| compound | system | method | remark | result |
|---|---|---|---|---|
| the reaction SiH2I2* → SiHI2* + H* on Si-terminated Mo3Si(110) precovered with 3.0 CO per nm² | 1.35 nm² cell | optB88-vdW//rev-vdW-DF2 | the same calculation in rev-vdW-DF2 missed its lab check on clean surfaces' barriers | reverse activation barrier from the separately adsorbed products 0.46 eV; TS energy vs. gas-phase reactant -1.58 eV; transition-state energy relative to that on the clean surface, both referenced to the gas phase 0.07 eV |
| the reaction Si3H8* → SiH3SiH2SiH2* + H* on Ni-terminated δ-Ni2Si(100) (axes b < a < c) precovered with 2.9 CH2CHCH2 per nm² | 1.05 nm² cell | r2SCAN+rVV10//rev-vdW-DF2 | the same calculation in rev-vdW-DF2 missed its lab check on clean surfaces' barriers; the layer rearranges into a higher form than its reference, and a lower one may exist; an adsorbate has partly split | reverse activation barrier from the separately adsorbed products 0.56 eV |
| the reaction Si2H6* → 2 SiH3* on Mo(321) precovered with 3.0 (CH3)3CN per nm² | 1.67 nm² cell | rev-vdW-DF2 | this method missed its lab check on clean surfaces' barriers; the layer has a lower arrangement that the search missed; the layer rearranges into a higher form than its reference, and a lower one may exist; the search may have missed a lower arrangement of the layer; the path may rise further; only an estimate, as no saddle converged; further bonds break past the saddle | reverse activation barrier from the separately adsorbed products 3.42 eV; TS energy vs. gas-phase reactant -1.86 eV |